DFT results

clean (0001) surface of ruthenium, reaction [C3H7O]* + Hf(NMe2)4 → NMe2* + [C3H7O]Hf(NMe2)3 (Hf(NMe2)4 = tetrakis(dimethylamido)hafnium) at a full inhibitor layer of isopropanol (bound by iPrOH → C3H7O* + ½ H2; 3.8 per nm²), less one molecule per cell,, 1.57 nm² supercell, gas pressure 10 Pa; transition-state theory on r2SCAN+rVV10 (remark: not checked against measurements; from a constrained structure, not a true saddle; the top may be a constrained point on the way into the layer; with estimated vibrations); log₁₀ of the net reaction rate per surface site (s⁻¹) at 150 °C, side reactions ignored -0.8; log₁₀ of the net reaction rate per surface site (s⁻¹) at 250 °C, side reactions ignored -1.9; log₁₀ of the net reaction rate per surface site (s⁻¹) at 350 °C, side reactions ignored -2.5
OH-terminated amorphous SiO2 (4.1 OH nm⁻²), reaction C6H4N3* + H* → benzotriazole at a full inhibitor layer of benzotriazole (bound by benzotriazole + OH* → C6H4N3* + H2O; 2.1 per nm²), slab cell with a surface area of 1.45 nm²; transition-state theory on ωB97M-V//r2SCAN+rVV10 (remark: r2SCAN+rVV10 missed its lab check on layers' densities and losses; one patch of a glass that a learned potential made; the saddle covers only part of the step; the slab has a lower form); log₁₀ of the net reaction rate per surface site (s⁻¹) at 150 °C, side reactions ignored -12.1; log₁₀ of the net reaction rate per surface site (s⁻¹) at 250 °C, side reactions ignored -6.3; log₁₀ of the net reaction rate per surface site (s⁻¹) at 350 °C, side reactions ignored -2.4; log₁₀ of the net reaction rate per surface site (s⁻¹) at 450 °C, side reactions ignored 0.2
OH-terminated amorphous Al2O3 (7.2 OH nm⁻²), reaction Mo(CO)6 → Mo(CO)5* + CO at a full inhibitor layer of methanethiol (bound by MeSH + OH* → CH3S* + H2O; 4.5 per nm²), less one molecule per cell,, 1.11 nm² supercell, gas pressure 10 Pa; transition-state theory on r2SCAN+rVV10 (remark: not checked against measurements; from a constrained structure, not a true saddle; one patch of a glass that a learned potential made; the slab has a lower form; with estimated vibrations); log₁₀ of the net reaction rate per surface site (s⁻¹) at 150 °C, side reactions ignored -21.0; log₁₀ of the net reaction rate per surface site (s⁻¹) at 250 °C, side reactions ignored -17.0; log₁₀ of the net reaction rate per surface site (s⁻¹) at 350 °C, side reactions ignored -14.3
non-crystalline Si3N4 with 4.3 surface NH2 and 4.3 surface NH per square nanometer, reaction [C6H4N3]* + Ru(EtCp)2 → EtCp* + [C6H4N3]Ru(EtCp) (Ru(EtCp)2 = bis(ethylcyclopentadienyl)ruthenium) at a full inhibitor layer of benzotriazole (bound by benzotriazole + NH2* → C6H4N3* + NH3; 3.4 per nm²), less one molecule per cell,, 1.16 nm² supercell, gas pressure 10 Pa; transition-state theory on ωB97M-V//r2SCAN+rVV10 (remark: not checked against measurements; from a constrained structure, not a true saddle; its edge-sharing tetrahedra may be unusually reactive; one patch of a glass that a learned potential made; the final products' energy is unknown; the slab has a lower form; with estimated vibrations); log₁₀ of the net reaction rate per surface site (s⁻¹) at 150 °C, side reactions ignored -53.3; log₁₀ of the net reaction rate per surface site (s⁻¹) at 250 °C, side reactions ignored -42.8; log₁₀ of the net reaction rate per surface site (s⁻¹) at 350 °C, side reactions ignored -36.2
clean (110) surface of molybdenum, reaction BuPO3H2 → C4H10O3P* + H* (by C-H scission; BuPO3H2 = butylphosphonic acid), 1.12 nm² supercell, gas pressure 10 Pa; transition-state theory on r2SCAN+rVV10 (remark: this method missed its lab check on sticking probabilities; assumes that the H is carried off; with estimated vibrations); log₁₀ of the net reaction rate per surface site (s⁻¹) at 150 °C, side reactions ignored 4.3; log₁₀ of the net reaction rate per surface site (s⁻¹) at 250 °C, side reactions ignored 4.3; log₁₀ of the net reaction rate per surface site (s⁻¹) at 350 °C, side reactions ignored 4.3; log₁₀ of the net reaction rate per surface site (s⁻¹) at 450 °C, side reactions ignored 4.2
AlN(0001) with 0.75 ML NH2 + 0.25 ML NH3 on the surface Al atoms, reaction N-H* + Ru(acac)2(CO)2 → N-Ru(acac)(CO)2* + Hacac (Ru(acac)2(CO)2 = bis(acetylacetonato)dicarbonylruthenium), 1.00 nm² supercell, gas pressure 10 Pa; transition-state theory on r2SCAN+rVV10 (remark: this method missed its lab check on sticking probabilities; a higher saddle may lie on the way; crowded by its periodic images; no saddle was found; the polar slab has an unscreened field); log₁₀ of the net reaction rate per surface site (s⁻¹) at 150 °C, side reactions ignored -9.1; log₁₀ of the net reaction rate per surface site (s⁻¹) at 250 °C, side reactions ignored -7.3; log₁₀ of the net reaction rate per surface site (s⁻¹) at 350 °C, side reactions ignored -6.4; log₁₀ of the net reaction rate per surface site (s⁻¹) at 450 °C, side reactions ignored -5.7
clean (111) surface of copper, reaction OctPO3H2 → C8H18O3P* + H* (by O-H scission; OctPO3H2 = octylphosphonic acid), 1.48 nm² supercell, gas pressure 10 Pa; transition-state theory on optB88-vdW//r2SCAN+rVV10 (remark: r2SCAN+rVV10 missed its lab check on sticking probabilities; assumes that the H is carried off; crowded by its periodic images); log₁₀ of the net reaction rate per surface site (s⁻¹) at 150 °C, side reactions ignored 4.3; log₁₀ of the net reaction rate per surface site (s⁻¹) at 250 °C, side reactions ignored 4.2; log₁₀ of the net reaction rate per surface site (s⁻¹) at 350 °C, side reactions ignored 4.2; log₁₀ of the net reaction rate per surface site (s⁻¹) at 450 °C, side reactions ignored 4.1
TiN (100), bare, reaction butanal → C4H7O* + H* (by C-H scission, on the surface's metal atoms), 1.16 nm² supercell, gas pressure 10 Pa; transition-state theory on optB88-vdW//r2SCAN+rVV10 (remark: r2SCAN+rVV10 missed its lab check on sticking probabilities; assumes that the H is carried off); log₁₀ of the net reaction rate per surface site (s⁻¹) at 150 °C, side reactions ignored 2.5; log₁₀ of the net reaction rate per surface site (s⁻¹) at 250 °C, side reactions ignored 3.1; log₁₀ of the net reaction rate per surface site (s⁻¹) at 350 °C, side reactions ignored 2.5; log₁₀ of the net reaction rate per surface site (s⁻¹) at 450 °C, side reactions ignored 2.1
clean (110) surface of tungsten, reaction Hacac → C5H7O2* + H* (by C-H scission; Hacac = acetylacetone (enol)), 1.13 nm² supercell, gas pressure 10 Pa; transition-state theory on r2SCAN+rVV10 (remark: this method missed its lab check on sticking probabilities); log₁₀ of the net reaction rate per surface site (s⁻¹) at 150 °C, side reactions ignored 4.4; log₁₀ of the net reaction rate per surface site (s⁻¹) at 250 °C, side reactions ignored 4.4; log₁₀ of the net reaction rate per surface site (s⁻¹) at 350 °C, side reactions ignored 4.3; log₁₀ of the net reaction rate per surface site (s⁻¹) at 450 °C, side reactions ignored 4.3
bare C54-TiSi2(001), reaction Hf(NMe2)4 → C8H23HfN4* + H* (by C-H scission; Hf(NMe2)4 = tetrakis(dimethylamido)hafnium) at a full inhibitor layer of butanal (bound by butanal → C4H7O* + H*; 3.8 per nm²), less one molecule per cell,, 1.57 nm² cell, gas at 10 Pa; transition-state theory on r2SCAN+rVV10 (remark: not checked against measurements; a product has no bond to the surface, and might desorb; assumes that the H is carried off; the inhibitors move aside, over an unknown barrier; the slab has a lower form; with estimated vibrations); log₁₀ of the net reaction rate per surface site (s⁻¹) at 150 °C, side reactions ignored -10.7; log₁₀ of the net reaction rate per surface site (s⁻¹) at 250 °C, side reactions ignored -10.0; log₁₀ of the net reaction rate per surface site (s⁻¹) at 350 °C, side reactions ignored -9.5
OH-terminated amorphous HfO2 (6.7 OH nm⁻²), reaction [C4H10N]* + HfCl4 → Cl* + [C4H10N]HfCl3 at a full inhibitor layer of butylamine (bound by BuNH2 + OH* → C4H10N* + H2O; 4.2 per nm²), 1.19 nm² supercell, gas pressure 10 Pa; transition-state theory on HSE06-D3(BJ)//r2SCAN+rVV10 (remark: not checked against measurements; one patch of a glass that a learned potential made; with estimated vibrations); log₁₀ of the net reaction rate per surface site (s⁻¹) at 150 °C, side reactions ignored -1.9; log₁₀ of the net reaction rate per surface site (s⁻¹) at 250 °C, side reactions ignored -1.8; log₁₀ of the net reaction rate per surface site (s⁻¹) at 350 °C, side reactions ignored -1.8
OH-terminated amorphous Ta2O5 (4.7 OH nm⁻²), reaction C6H6N* + H2O → aniline + OH* at a full inhibitor layer of aniline (bound by aniline + OH* → C6H6N* + H2O; 3.9 per nm²), 1.27 nm² supercell, gas pressure 10 Pa; transition-state theory on optB88-vdW//r2SCAN+rVV10 (remark: r2SCAN+rVV10 missed its lab check on layers' densities and losses; one patch of a glass that a learned potential made; the loss may only thin the layer; the slab has a lower form); log₁₀ of the net reaction rate per surface site (s⁻¹) at 150 °C, side reactions ignored 1.3; log₁₀ of the net reaction rate per surface site (s⁻¹) at 250 °C, side reactions ignored 3.3; log₁₀ of the net reaction rate per surface site (s⁻¹) at 350 °C, side reactions ignored 3.0; log₁₀ of the net reaction rate per surface site (s⁻¹) at 450 °C, side reactions ignored 2.7